* CdIn2GeAs4 (space group I-42m): M08-HX calculated lowest direct bandgap 2.742 eV
* monoclinic ordered W0.25Mo0.75 (space group No. 10), +1.5% [001] uniaxial strain: SCAN density of states N(E) averaged over approximately EF ± 0.2 eV 0.520 states/eV per atom, mean Fermi speed 7.847 10⁵ m/s
* monoclinic CdSn5Te6 (space group No. 12): MACE-MPA-0 (machine-learned potential) lowest q = 0 optical phonon frequency ν_opt (minus sign if imaginary) 21.13 1/cm
* tetragonal LaCoNb2O7Br (space group No. 123): PBEsol+DMFT largest long-lived d-shell local moment in the paramagnetic state 2.838 Bohr magnetons, maximum equal-time d-shell moment 2.874 Bohr magnetons
* CuIr7 (space group Fm-3m), -3% biaxial strain in the (001) plane: PBEsol average volume per atom 13.4 Å³ per atom
* triclinic C6H22Br4N2Sn (space group No. 2): r2SCAN+D3(BJ) ρ_calc 2.341 g/cm³, ⟨dNN⟩ 1.248 Å, unit cell dimension a 6.771 Å, unit cell dimension b 7.518 Å, lattice parameter c 8.357 Å, mean first-shell distance at the Br site 2.317 Å
* monoclinic Sc8B2N2Se3S (space group No. 12): r2SCAN average volume per atom 16.3 Å³ per atom
* tetragonal Y2SiCrO8 (space group No. 82): MACE-MPA-0 (machine-learned potential) average volume per atom 11.8 Å³ per atom